Computed values

the aqueous conversion of [Ta(C4H4O5)(OH)3(H2O)] (octahedral, singlet, ligand bound by 1 alcohol O and 1 carboxyl O, protonated at carboxyl O) to [Ta(C4H4O5)(OH)3] (octahedral, singlet, ligand bound by 1 alcohol O and 2 carboxyl O, protonated at carboxyl O) (balanced by liquid water; ligand, in any protonation state: L-malate) was studied in ωB97M-V/SMD//B3LYP-D4 with 12 explicit outer waters and a learned potential's vibrations (remark: not checked against measurements; unsure by about 10 kJ/mol), where its standard Gibbs energy change at 25 °C equals 12.0 kJ/mol.

Within r2SCAN+rVV10, Si-doped t-HfO2 (P42/nmc) at 12.5% of cation sites, with dopants filling successive neighbouring cation planes perpendicular to the polar-phase b axis (σ = 0, Hf28Si4O64 supercell) (remark: not checked against measurements) is found to have a mean optical permittivity of 4.62.

Within r2SCAN+rVV10, the reaction [CHO2]* + HfCl4 → Cl* + [CHO2]HfCl3 at a full inhibitor layer of HCOOH (bound by HCOOH + OH* → CHO2* + H2O; 4.1 per nm²), less one molecule per cell, on amorphous SiO2 surface with an OH density of 4.1 nm⁻² (1.45 nm² surface unit cell) (remark: an unconfirmed saddle; one patch of a glass that a learned potential made; the slab has a lower form) is found to have a Bader charge of the reacting Si atom at the transition state of 3.29 e, a Bader charge of the reacting O atom at the transition state of -1.39 e, a Bader charge of the reacting Hf atom at the transition state of 2.52 e and a Bader charge of the reacting Cl atom at the transition state of -0.68 e.

Within rev-vdW-DF2//r2SCAN+rVV10, the reaction GeH4(g) + Cl* → H* + GeH3Cl(g) (exchange with a surface group; the two bonds swap partners) at a surface Si atom on chlorine-terminated Si(001)-2×1 surface, in-plane strain +3.0% (positive = tensile) (surface cell area 2.51 nm²) (remark: not checked against measurements) is found to have an activation barrier (from the adsorbed state) of 1.38 eV, a transition-state energy (relative to the separated reactants) of 1.27 eV, a reverse barrier (from the adsorbed products) of 1.16 eV and an overall barrier (largest rise from any state to a later one, desorption included) of 1.38 eV.

The bound vacancy–chlorine pair in Pt (space group Fm-3m, No. 225) (equilibrated vacancies, P_Cl2 = 1 bar, provided no compound phase forms) was studied in RPBE on rescaled r2SCAN geometries (remark: not checked against measurements; run without spin, though r2SCAN would give the crystal moments), where its log10 of the solubility in Cl atoms per host atom (100 °C) equals -42.1, its log10 of the solubility in Cl atoms per host atom (400 °C) equals -24.8 and its log10 of the solubility in Cl atoms per host atom (800 °C) equals -16.7.

single Nb atom on freestanding pristine monolayer 1H-MoTe2 (at the transition state for crossing the sheet) was studied in r2SCAN+rVV10 (remark: the top is a crossing of two electronic states), where its distance from the sheet's mid-plane equals 2.41 Å, its Bader charge of Nb equals 0.85 e, its shortest Nb-Mo distance equals 2.58 Å, its shortest Nb-Te distance equals 2.58 Å and its deformation energy of the sheet equals 3.21 eV.

A Rh_{Mg} center in MgO (space group Fm-3m, No. 225) (net charge +1 per defect, number density 1 x 10^20/cm^3, scattering by free charge carriers excluded) was studied in r2SCAN + T-matrix and Boltzmann transport (remark: this method missed its lab check on dopants that give free carriers; the defect's scattering is probably a little low), where its lattice thermal conductivity at 200 K equals 60.8 W/(m K), its lattice thermal conductivity at 400 K equals 31.8 W/(m K) and its lattice thermal conductivity at 600 K equals 21.0 W/(m K).

Within HSE06-D3(BJ)//r2SCAN+rVV10, the reaction Al(CO)* + CO(g) → Al(CO)2* at a top Al atom (originally bonded to 3 F and 3 O) on fluorinated α-Al2O3(0001), with 10.2 F per nm² (in a rebuilt form of the surface, 1.37 nm² cell) (remark: not checked against measurements; a state may be metastable; the starting site has a lower form; the surface has many rebuilt forms, and lower ones may exist) is found to have a reaction energy of the ligand's uptake of 0.02 eV.

polar o-phase (Pca21) ZrO2 containing uncompensated O vacancies at a site concentration of 3.12% (zero stress, Zr32O62 supercell, homogeneous switching via Pbcm with O atoms crossing the cation planes) was studied in PBEsol (remark: the same calculation in r2SCAN+rVV10 missed its lab check; real films switch at far lower fields), where its intrinsic coercive field from the path's steepest slope (forward) equals 13.0 MV/cm and its intrinsic coercive field from the path's steepest slope (backward) equals 12.8 MV/cm.

Within ωB97M-V//ωB97X-D3(BJ), the gas-phase dissociation MgCl(NHMe)⁺ → Mg(NHMe) + Cl⁺ (remark: not checked against measurements) is found to have a dissociation energy at 0 K of 9.83 eV.

Within r2SCAN, an In atom (bonded to 5 O; 3.26 Å from the defect) at an O vacancy holding one H (charge +1; as H on metal; the missing O was bonded to 2 In and 1 Ga; nearest metals In at 2.0 Å, In at 2.2 Å, Ga at 2.9 Å, Ga at 3.1 Å and Zn at 3.2 Å) in low-density a-InGaZnO4 (ρ = 5.53 g/cm³) (remark: such values missed their lab check, which had only other elements; a learned potential made the glass) is found to have a quadrupole coupling C_Q of ¹¹⁵In of -73 MHz and a field-gradient asymmetry η of 0.27.

Within r2SCAN, Sn on Y's site in cubic Y2O3 (space group Ia-3) (in its lowest form at each charge) (remark: not checked against measurements) is found to have a relaxation volume (charge -1, Fermi level at the valence band top) of 7.2 Å³, a relaxation volume (charge -1, Fermi level at the conduction band bottom) of 2.9 Å³, a slope of the formation energy with tensile biaxial strain in the (001) plane (charge -1, Fermi level at the valence band top) of -67 meV/%, a slope of the formation energy with tensile strain under uniaxial stress along [110] (charge -1, Fermi level at the valence band top, minimum over orientations) of -30 meV/% and a slope of the formation energy with tensile strain under uniaxial stress along [110] (charge -1, Fermi level at the valence band top, maximum over orientations) of -24 meV/%.

Glide by [010] on the (001) slip plane of PTa (space group I4_1md, No. 109) (d = 1.90 Å between the atomic planes on either side of the cut) was studied in r2SCAN (remark: not checked against measurements), where its unstable stacking fault energy (relaxed only along the normal) equals 2656 mJ/m², its fraction of the slip at the energy's maximum (relaxed only along the normal) equals 0.5 and its greatest restoring stress (relaxed only along the normal) equals 25.76 GPa.

NF3 adsorption on the pristine TiN(111) slab with Ti termination (coverage 1.08 per nm², reacted: split into N (on Ti) and 3 × F (on Ti), 3 F-N bonds opened) was studied in vdW-DF2 (remark: the same calculation in r2SCAN+rVV10 missed its lab check; other products may be lower), where its reactive adsorption energy from the gas (negative if exothermic) equals -18.06 eV.

Within PBEsol ΔSCF on r2SCAN+rVV10 geometries, a surface O atom (bonded to Ge, and to Hf of the adsorbate; 0.1 Å above the adsorbate-free surface's top heavy atom) beside the adsorbed product of the step O-H* + HfCl4 → O-HfCl3* + HCl on Ge(100)-2×1 surface saturated with H–Ge–Ge–OH dimers, all oriented the same way within a row (surface coverage 0.78 nm⁻²) (remark: its lab check passed, but had no case like this; the product may have lower forms) is found to have a core-level O 1s binding energy (from the vacuum level of the adsorbate-free surface, calibrated to one measured line) of 535.21 eV.

Within rev-vdW-DF2, BN(CH3)2(ads) on Mo(110) is found to have a net Bader charge on the adsorbate of -0.55 e, a work function change on adsorption (one adsorbate per 1.12 nm²) of -0.63 eV and a highest harmonic wavenumber of the adsorbate of 2995 cm-1.